DFT results

Formula & Symmetry & System & Method & Remark & Result \\
\hline
zinc blende GaN with Mg on 16.7% of the cation sites and Sn on 16.7% of the cation sites & - & stress-free, one quasi-random Ga32Mg8Sn8N48 cell & PBEsol & not checked against measurements & energy above the wurtzite phase 2.0 meV per formula unit \\
Si–Cl bond rupture by F⁻(aq) in the post-halogen-etch silicon model cluster Si(SiH3)3–Cl & - & 2 further explicit waters, etchant at 1 mol/L, associative path & ωB97M-V/SMD//B3LYP-D4 & this method missed its lab check; no saddle was found, so a constrained structure stands in for it & Gibbs free energy of TS2 (Si–Cl bond cleavage) relative to the separated reactants at 25 °C -39.5 kJ/mol \\
c-boron arsenide & - & cadmium-on-boron substitution & r2SCAN with HSE06 band edges & a further charge may be stable; this method missed its lab check & q_max (stable charge states) 0.00 e; lowest charge state that is stable -1 e \\
hexagonal tantalum disilicide & P6_222 & vanadium impurity atoms dissolved, rich limits set by the pure elements or spontaneous vacancies, ignoring other compounds & r²SCAN & this method missed its lab check; this route is in doubt & equilibrium Ea for Ta-vacancy-assisted diffusion from the ground-state site, Ta-rich 9.04 eV; Q (V_Ta mechanism, equilibrium, Si-rich, from the most stable site) 7.66 eV \\
gaseous LaPhCl2⁻ & - & doublet, rearranged, anion of: dichloro(phenyl)lanthanum & ωB97X-D3(BJ) & - & zero-point energy EZP 2.471 eV \\
layered hexagonal AlN, held flat, with Hf substituted on 6.25% of cation sites and 2.08% of cation sites left vacant for charge compensation & - & clamped to the wurtzite phase's (0001) plane at +1% biaxial strain, one quasi-random Al44Hf3N48 cell & HSE06 on r2SCAN+rVV10 geometries & not checked against measurements & relative energy with respect to the wurtzite film 285.3 meV per formula unit \\
OH-terminated amorphous Al2O3 (7.2 OH nm⁻²) & - & C atom (in a molecule with no bond to the surface; bonded to 3 H and C) of intact adsorbed Pt(MeCp)Me3, coverage 0.90 per nm² & r2SCAN on r2SCAN+rVV10 geometries & one small patch, and a learned potential made the glass; the surface is metastable, as it has a lower form & Bader effective charge of carbon in the ground state -0.06 e; final-state Bader charge of C, including the core-hole charge -1.15 e; number of electrons gained by the adsorbate on core-hole formation from Bader analysis, which overestimates the charge transfer 0.06 \\
(2×1) dimer reconstruction of silicon (100) bearing one chemisorbed hydrogen atom on each dimer atom & - & reaction Si-H* + P(NMe2)3 → Si-P(NMe2)2* + HNMe2 (ligand exchange on a hydrogen-ended surface), 1.18 nm² cell & HSE06-D3(BJ)//r2SCAN+rVV10 & its k-points omit Γ, so the gap may be too wide & calculated pre-reaction bandgap of the thin slab with surface states included 2.12 eV; vacuum-referenced highest occupied level of the unreacted slab -5.50 eV; slab LUMO energy relative to vacuum before the reaction step -3.38 eV; calculated thin-slab band gap including surface states at the transition state 1.74 eV \\
GaAs(100)-(2×2), ending in As dimers with one H each & - & Si atom (in C5H16NSi, which has no bond to the surface; bonded to 3 C and N) of reacted SiMe3(NMe2) (turned into C5H16NSi (with H from the slab, with no bond to the surface)), coverage 0.78 per nm² & r2SCAN on r2SCAN+rVV10 geometries & other products may be lower & Bader effective charge of silicon in the ground state 2.83 e; final-state Bader charge of Si, including the core-hole charge 1.99 e; number of electrons gained by the adsorbate on core-hole formation from Bader analysis, which overestimates the charge transfer 0.15 \\
lanthanum and vanadium co-doped ZrO2, antipolar orthorhombic phase (Pbca), at 3.12% and 3.12% of cation sites, respectively & - & stress-free, one quasi-random Zr30LaVO64 cell & HSE06 on r2SCAN+rVV10 geometries & not checked against measurements & calculated bandgap energy (counting any defect levels) 3.11 eV \\
HfO2 & Pca21 & Y on Hf's site next to interstitial H, charge +1, spin 1/2, about C1 symmetry, nucleus: Y with 8 O at 2.14 to 3.06 Å and 1 H at 2.75 Å, part of the defect, 2.39 Å from the atom with the most spin & r2SCAN on HSE06 geometries & the electron may be partly the host's own; the isotropic part lacks core polarization & ⁸⁹Y isotropic hyperfine coupling constant 1.27 MHz; ⁸⁹Y uniaxial hyperfine constant (A∥ − a_iso)/2 -0.55 MHz \\
amorphous In-Zn oxide (In:Zn = 1:1) & - & Zn atom (with a share of the trapped electrons; neighbours O at 1.95, 1.98 and 2.06 Å; nearest metal In at 2.75 Å; 2.77 Å from the defect) at interstitial H (charge -1; as a hydroxyl; nearest metals Zn at 2.4 Å, Zn at 2.5 Å, Zn at 2.8 Å, Zn at 2.8 Å and Zn at 2.8 Å) & HSE06 on r2SCAN geometries & such values missed their lab check; a learned potential made the glass; it may ionize in a larger cell; metals trap two of the electrons, and in HSE06 such forms are almost never as stable as charge +1 & ⁶⁷Zn NQCC (C_Q) 29.6 MHz; EFG tensor asymmetry 0.14 \\
AlN(10-10), with one OH on each top Al and one H on each top N & - & band of the Al-O stretch of OH bonded to Al (mixed with the bend of OH bonded to Al; 3 modes per cell) at the reacting site before the step O-H* + Hf(NMe2)4 → O-Hf(NMe2)3* + HNMe2, 0.9 nm² cell & PBEsol & - & average interatomic distance in the bonds that stretch 1.749 angstrom \\
amorphous InGaZnO_x (In/Ga/Zn molar ratio 2/1/3) & - & In atom (neighbours O at 2.08, 2.19, 2.20, 2.28, 2.29 and 2.48 Å; nearest metal Zn at 3.05 Å), defect-free, quenched sample 6 & HSE06 ΔSCF on r2SCAN geometries & not checked against measurements; a learned potential made the glass & EB(In 3d) − ⟨EB(In 3d, defect-free film)⟩ 0.26 eV \\
an interstitial O2 molecule in amorphous In-Ga-Zn oxide (In:Ga:Zn = 2:1:2) & - & at a site beside a void where it rests at charge 0 as a triplet O2 molecule, with O bonded to no metal, and O bonded to no metal & r²SCAN & a learned potential made the glass; not checked against measurements, and a related check on crystals missed; one site in one model; includes a lasting rearrangement of the glass & effective correlation energy U -0.64 eV \\
Ir monomer on monolayer MoTe2 & - & - & PBEsol & the same calculation in r2SCAN+rVV10 missed its lab check on metal adatoms & atomic adsorption energy with respect to the isolated atom (negative means binding) -4.262 eV \\
near-interfacial V_O in an amorphous La2O3/SiO2 bilayer, both layers amorphous & - & 1.6 Å into the amorphous SiO2 from interface 1 & HSE06 & one site in one model; a metastable level; a nearby site is lower; a lower state of another sort isn't counted; this method missed its lab check & thermodynamic charge-state transition energy (+1/0) measured from the valence band top of amorphous La2O3 0.70 eV \\
H transfer to the surface (AlH(CH3)2* → Al(CH3)2* + H*) on the Al-terminated Al3Ti(110) slab with a preadsorbed Br layer of 8.6 atoms nm⁻² & - & 1.4 nm² cell & harmonic transition-state theory on r2SCAN+rVV10//rev-vdW-DF2 & the same calculation in rev-vdW-DF2 missed its lab check on clean surfaces' barriers; the layer has a lower arrangement that the search missed; the surface itself rearranges; counts from the reactant's rearranged layer; may include a further rebuilding of the surface; a lower path, on which other bonds change too, may exist; any barrier to entering the layer is left out & log10 of the unblocked reaction probability per gas-surface encounter at 300 °C (no blocking by the layer) -1.0 \\
inward diffusion of F at the N-terminated ε-TaN(10-11) surface & - & 1.2 F atoms/nm², from its most stable site up to 2.15 Å deep to that 2.15 to 4.3 Å deep & rev-vdW-DF2 & not checked against measurements; metastable, as a structure with a displaced host atom lies lower; the saddle leads to a state with a displaced host atom; not the effective barrier, as the route passes a lower minimum that would trap the atom & energy of the saddle point relative to the starting site, without zero-point energy 2.47 eV \\
NH3 on Ir(211) in the presence of preadsorbed Cp (1.6 × 10¹⁴ cm⁻²) & - & 1.82 nm² cell & RPBE//rev-vdW-DF2 & the same calculation in rev-vdW-DF2 missed its lab check on clean surfaces & E_ads (negative if bound) -0.65 eV \\
Ge(100)-(2×1), with one F on each dimer atom & - & etch step F2(g) → F (on a further Ge and a further Ge) + F (on the site's neighbour Ge), with the surface's Ge-Ge parted (the first reaction of F2 near the Ge-Ge back bond of (*Ge)2(*GeF)GeF), 1.28 nm² cell & HSE06-D3(BJ)//r2SCAN+rVV10 & not checked against measurements & pre-reaction adsorption energy (negative = favorable) -0.03 eV; energy of the product state with respect to the non-interacting reactants -4.39 eV \\
HZO & Pc & fluorine–tantalum complex (F_O–Ta_Hf), polar orthorhombic phase, Hf and Zr in alternate (001) planes, charge -1, spin 1/2, on the O site with 2 Hf and 2 Zr at a mean 2.19 Å, about C1 symmetry, nucleus: O with 1 Ta at 2.09 Å, 2 Zr at 2.09 to 2.10 Å and 1 Hf at 2.48 Å, 2.09 Å from the atom with the most spin & r2SCAN on HSE06 geometries & this charge is never the stable one & ¹⁷O quadrupole coupling constant -1.84 MHz; atomic spin population (Voronoi partitioning) 0.058 electrons \\
clean (100) surface of TiN & - & Cl atom (bonded to Mo, and to Ti of the surface; one of 3 alike) of intact adsorbed MoOCl4, coverage 0.86 per nm² & r2SCAN on r2SCAN+rVV10 geometries & partly dissociated, with a bond stretched by over 18%; may be in another magnetic state & Bader effective charge of chlorine in the ground state -0.61 e; difference between the highest and lowest initial-state Cl 2p3/2 shifts of like atoms 0.19 eV \\
sphalerite zinc selenide & - & carbon-on-selenium substitution, charge -2, no free-carrier scattering, 1e20 defects/cm³ & HSE06 (partly with r2SCAN force constants) + T-matrix and Boltzmann transport & the same calculation in r2SCAN missed its lab check on dopants that give free carriers; the defect's scattering is probably a little low & average inverse phonon lifetime due to defects at 0.5 THz 0.049 ns⁻¹; average inverse phonon lifetime due to defects at 1 THz 0.79 ns⁻¹; average inverse phonon lifetime due to defects at 1.5 THz 5.5 ns⁻¹; average inverse phonon lifetime due to defects at 2 THz 53 ns⁻¹; average inverse phonon lifetime due to defects at 3 THz 120 ns⁻¹ \\
oxygen vacancy near the SiO2/Ge(001) interface & - & 0.4 Å into the Ge from interface 2, at a site bonded to 2 Ge & HSE06 & one site in one model & integrated spin density in charge state -2 0.00 μ_B; minimum germanium–germanium separation across the vacancy in the -2 charge state 4.16 angstrom \\
a-InGaZnO4 (6.9 OH/nm²) & - & band of the rock of SiH2 bonded to two O (mixed with the skeletal bend at SiH2 bonded to two O; one mode per cell) at the reacting site after the step O-H* + O-SiH3* → (O)2SiH2* + H2 (earlier: SiH3(NiPr2) binds at O-H and loses NiPr2 as HNiPr2), 1.2 nm² cell & r2SCAN+rVV10 & not checked against measurements; one small patch, and a learned potential made the glass; the product may have lower forms & infrared band strength per cell for out-of-plane polarisation 29 km/mol \\
tetragonal TiTaN2 & I4_1/amd & vanadium-on-titanium substitution, an ordered alloy & r²SCAN & - & V Bader charge 1.51 e; atomic magnetic moment of vanadium 1.85 μ_B; trace of the relaxation volume tensor 0.3 Å³; nearest V–N separation 2.15 angstrom \\
a-Ga-Zn-O (cation ratio Ga:Zn = 2:1) & - & O atom (neighbours Ga at 1.86 Å (which has 4 O), Zn at 1.99 Å (4 O), Zn at 2.00 Å (4 O), Zn at 2.09 Å (4 O)), defect-free, quenched sample 1, 1 eV broadening, energy scale calibrated to ZnO's measured peak & r2SCAN with half a core hole & such values missed their lab check; a learned potential made the glass & O K-edge absorption onset at a cross section of 0.25 Mb 532.76 eV; centre of gravity of the oxygen K-edge X-ray absorption spectrum over 528–548 eV 538.92 eV; O K-edge XAS peak position (1st of 3 peaks) 535.5 eV; O K-edge absorption peak energy (2nd of 3 peaks) 538.2 eV; oxygen K-edge NEXAFS peak position (3rd peak out of 3) 544.5 eV \\
pristine monoclinic ZrO2(-111) & - & B atom (bonded to 3 F, and to O of the surface) of intact adsorbed BF3, coverage 0.75 per nm² & HSE06 ΔSCF on r2SCAN+rVV10 geometries & not checked against measurements & B 1s BE shift from B with 3 bonded F neighbors in BF3 vapor -3.95 eV \\
(101) surface of α-cristobalite SiO2 with 4.9 Q³ silanols/nm² & - & band of the bend of OH bonded to Zn (one mode per cell) at the reacting site before the step Zn-O-H* + HfCl4 → Zn-O-HfCl3* + HCl (earlier: ZnMe2 binds at O-H and loses Me as CH4, then H2O replaces the grafted group's Me with OH, releasing CH4), 1.6 nm² cell & rev-vdW-DF2 & such values missed their lab check in r2SCAN+rVV10 & harmonic vibrational wavenumber ν̃ 790 1/cm \\
gas-phase protolysis Ti(N(CH3)2)3Cp + HCOOH → Ti(N(CH3)2)2(HCOO)Cp + HN(CH3)2 & - & - & PW6B95-D3(BJ)//ωB97X-D3(BJ) & the same calculation in ωB97M-V missed its lab check on activation energies; a lower saddle may exist & enthalpy change at 298 K from the separated reactants to the singlet activated complex of step 1 of 2 -49.7 kJ/mol \\
cubic nickel & Fm-3m & (3 -1 1)-oriented surface, unreconstructed, vicinal to (100) & LDA on rescaled PBEsol geometries & not checked against measurements & surface energy σ 2.96 J/m2 \\